DFT results

AsSeCl [#11] by CAM-B3LYP → calculated minimum direct band gap 3.921 eV